Formula  Symmetry  System  Functional  Remark  Result  experiment
cubic CaAl2La  #225  -  HSE06  -  density of electronic states g(E) within roughly 0.2 eV on either side of the Fermi level 0.555 states/eV per atom; Fermi-surface average of vF 5.887 10⁵ m/s; Voigt–Reuss–Hill shear modulus 32.59 GPa; aggregate Young's modulus Y (VRH) 79.14 GPa; C11 66.16 GPa; C12 36.14 GPa  -
Na2AgAuSe2  P-6m2  -  v2-sregTM  -  density of electronic states g(E) within roughly 0.2 eV on either side of the Fermi level 0.034 states/eV per atom  -
CaCuBN  P4/nmm  -  PBEsol  -  density of electronic states g(E) within roughly 0.2 eV on either side of the Fermi level 0.263 states/eV per atom; Voigt–Reuss–Hill shear modulus 71.22 GPa; aggregate Young's modulus Y (VRH) 178.9 GPa; C11 190.7 GPa; C12 94.90 GPa; C13 68.93 GPa  -
SrAgSi  P63/mmc  -  HSE06  -  density of electronic states g(E) within roughly 0.2 eV on either side of the Fermi level 0.632 states/eV per atom  -
orthorhombic Al3Ni2  #71  (100) in-plane biaxial strain of +2%, no out-of-plane cell relaxation  HSE06  doubtful: it relaxed to a cell whose proportions differ from the given one's by over 8%  density of electronic states g(E) within roughly 0.2 eV on either side of the Fermi level 0.292 states/eV per atom; ΔE vs. the undeformed cell 9.516 meV/atom; average in-plane stress (tensile positive) 5.448 GPa  -
tetragonal RhZn2Al  #119  -  r2SCAN  -  density of electronic states g(E) within roughly 0.2 eV on either side of the Fermi level 0.313 states/eV per atom; Fermi-surface average of vF 6.319 10⁵ m/s; direction-averaged ωp 5.169 eV; free-carrier plasma energy in the ab plane 5.512 eV; Drude plasma energy ħω_p along the c axis 4.404 eV; ρ × λ (directional average) 12.90 10⁻¹⁶ Ω m²  -
tetragonal MgCd  #123  -  TM  -  density of electronic states g(E) within roughly 0.2 eV on either side of the Fermi level 0.338 states/eV per atom  -
tetragonal Au4CuGaAs  #123  -  LDA  -  density of electronic states g(E) within roughly 0.2 eV on either side of the Fermi level 0.339 states/eV per atom  -
TiZn2Sn  P4/mmm  -  PBEsol  -  density of electronic states g(E) within roughly 0.2 eV on either side of the Fermi level 0.329 states/eV per atom; Fermi-surface average of vF 5.872 10⁵ m/s; Voigt–Reuss–Hill shear modulus 63.80 GPa; aggregate Young's modulus Y (VRH) 159.8 GPa; C11 192.1 GPa; C12 74.75 GPa  -
ZrNbAl4  F-43m  -  LDA  -  density of electronic states g(E) within roughly 0.2 eV on either side of the Fermi level 0.399 states/eV per atom  -
orthorhombic Rh3PtAl4  #47  -  PBEsol  -  density of electronic states g(E) within roughly 0.2 eV on either side of the Fermi level 0.270 states/eV per atom  -
Sr2ZrAlO6  Fm-3m  -  LDA  -  density of electronic states g(E) within roughly 0.2 eV on either side of the Fermi level 0.443 states/eV per atom  -
L12 NbRu3  #221  ε_biax = -2.4% in the (111) plane  LDA  -  density of electronic states g(E) within roughly 0.2 eV on either side of the Fermi level 1.005 states/eV per atom; Fermi-surface average of vF 5.248 10⁵ m/s; ΔE vs. the undeformed cell 34.91 meV/atom; average in-plane stress (tensile positive) -17.74 GPa  -
rhombohedral La2AsBi  #166  -  optB86b-vdW  -  density of electronic states g(E) within roughly 0.2 eV on either side of the Fermi level 0.170 states/eV per atom; Fermi-surface average of vF 4.488 10⁵ m/s  -
trigonal TaNb2SiC4  #156  at 4.5 GPa  HSE06  -  density of electronic states g(E) within roughly 0.2 eV on either side of the Fermi level 0.234 states/eV per atom  -
cubic Cs2NaZnF6  #225  at 16 GPa  PBEsol  doubtful: the average over energy may be far from the value at the Fermi level itself, and can even change the other way  density of electronic states g(E) within roughly 0.2 eV on either side of the Fermi level 1.229 states/eV per atom  -
trigonal MgPd3Ni2  #164  -  PBEsol+SOC  -  density of electronic states g(E) within roughly 0.2 eV on either side of the Fermi level 1.300 states/eV per atom; maximum atom-resolved spin moment 0.572 Bohr magnetons; largest absolute orbital contribution to an atom's magnetic moment 0.076 Bohr magnetons  -
tetragonal HfZnBi  #139  at the lattice parameters of TiZnBi  HISS+SOC  -  density of electronic states g(E) within roughly 0.2 eV on either side of the Fermi level 0.364 states/eV per atom  -
CaCuIn2  Cmcm  at 1 GPa  HSE06  -  density of electronic states g(E) within roughly 0.2 eV on either side of the Fermi level 0.263 states/eV per atom  -
hexagonal ScTi5  #189  at the lattice parameters of ScHf5  OFR2  -  density of electronic states g(E) within roughly 0.2 eV on either side of the Fermi level 1.409 states/eV per atom  -
orthorhombic Zr4CN  #65  ε_biax = -1% in the (010) plane  optB86b-vdW  -  density of electronic states g(E) within roughly 0.2 eV on either side of the Fermi level 0.628 states/eV per atom; ΔE vs. the undeformed cell 4.009 meV/atom; average in-plane stress (tensile positive) -3.742 GPa  -
trigonal BaCa  #164  -  r2SCAN  -  density of electronic states g(E) within roughly 0.2 eV on either side of the Fermi level 1.451 states/eV per atom; direction-averaged ωp 2.646 eV; free-carrier plasma energy in the ab plane 2.777 eV; Drude plasma energy ħω_p along the c axis 2.364 eV; ρ × λ (directional average) 26.08 10⁻¹⁶ Ω m²; basal-plane ρλ 24.32 10⁻¹⁶ Ω m²  -
MnPd2Pb  Fm-3m  -1.2% biaxial strain in the (001) plane  PBEsol  -  density of electronic states g(E) within roughly 0.2 eV on either side of the Fermi level 0.495 states/eV per atom; Fermi-surface average of vF 6.090 10⁵ m/s; spin polarisation near the Fermi level -9.61 %; maximum atom-resolved spin moment 4.026 Bohr magnetons; ΔE vs. the undeformed cell 0.257 meV/atom; average in-plane stress (tensile positive) -0.111 GPa  -
ZnPSe  Pmn21  -  HSE06  -  density of electronic states g(E) within roughly 0.2 eV on either side of the Fermi level 0.298 states/eV per atom  -
AsTe3  Pmmm  on the lattice of SbTe3  N12-SX  doubtful  density of electronic states g(E) within roughly 0.2 eV on either side of the Fermi level 0.472 states/eV per atom; Fermi-surface average of vF 14.31 10⁵ m/s  -
orthorhombic AuGa  #62  -  r2SCAN  -  density of electronic states g(E) within roughly 0.2 eV on either side of the Fermi level 0.218 states/eV per atom  -
orthorhombic TaV2Ge6  #21  -  r2SCAN+SOC  -  density of electronic states g(E) within roughly 0.2 eV on either side of the Fermi level 0.472 states/eV per atom  -
trigonal Lu3N2  #164  at the lattice parameters of Sc3N2  mBEEF  -  density of electronic states g(E) within roughly 0.2 eV on either side of the Fermi level 0.264 states/eV per atom  -
cubic Mn3Si (trimanganese silicide)  #225  -  HSE06  -  density of electronic states g(E) within roughly 0.2 eV on either side of the Fermi level 0.299 states/eV per atom; spin polarisation near the Fermi level -100 %; maximum atom-resolved spin moment 1.332 Bohr magnetons  ordered moment = 0.19 μB (DO3, for Mn, A,C site)
CuPt  R-3m  -  r2SCAN  -  density of electronic states g(E) within roughly 0.2 eV on either side of the Fermi level 0.477 states/eV per atom; Fermi-surface average of vF 6.956 10⁵ m/s  -
orthorhombic SnSiGe2  #42  (010) in-plane biaxial strain of +4.5%, no out-of-plane cell relaxation  HSE06  -  density of electronic states g(E) within roughly 0.2 eV on either side of the Fermi level 0.021 states/eV per atom  -
orthorhombic MoWGe4  #65  at 9 GPa  PBEsol  -  density of electronic states g(E) within roughly 0.2 eV on either side of the Fermi level 0.231 states/eV per atom  -